- AuTlSb (space group Pna21), Pb substituting for Tl (site 2 of 2), 1 in 8: vdW-DF2 near-Fermi-level density of states (DOS, window half-width ≈ 0.4 eV) 0.431 states/eV per atom
- Pd14SnSb (space group P4/mmm, no. 123), neutral antisite Sn on the Pd sublattice (Sn_Pd) (site 4 of 5), 32-atom supercell: r²SCAN+rVV10 near-Fermi-level density of states (DOS, window half-width ≈ 0.4 eV) 0.764 states/eV per atom
- PdCu6 (space group R-3m, no. 166), Zn substituting for Cu (Zn_Cu) (site 3 of 3), substituted fraction x = 1/24: r2SCAN near-Fermi-level density of states (DOS, window half-width ≈ 0.4 eV) 0.288 states/eV per atom
- W3SnS7Se (space group P3m1, no. 156), As substituting for S (As_S) (site 7 of 7), substituted fraction x = 1/21: BEEF-vdW near-Fermi-level density of states (DOS, window half-width ≈ 0.4 eV) 0.173 states/eV per atom
- Ba2AuN (11-20) surface (space group R-3m, no. 166), thickness t = 14.0 Å: HSE06 ionisation energy 2.99 eV
- PtAu (space group P63/mmc, no. 194), neutral antisite Au on the Pt sublattice (Au_Pt), 48-atom cell, Pt-rich growth conditions: PBEsol formation enthalpy -0.12 eV
- D019 Fe3Ga, Pt substituting for Fe (Pt_Fe), 16.7% Pt doping: WC near-Fermi-level density of states (DOS, window half-width ≈ 0.4 eV) 0.703 states/eV per atom, spin polarization near E_F -36.57 %, net magnetic moment of the simulation cell (spin only) 11.7 μ_B, highest spin magnetic moment among all atomic sites 2.417 μ_B
- Ta6Nb6Pd3Pt (space group R3, no. 146): MACE-MPA-0 (machine-learned potential) speed of sound (shear waves, polycrystal) 2.362 km/s, Debye temperature (elastic) 305.1 K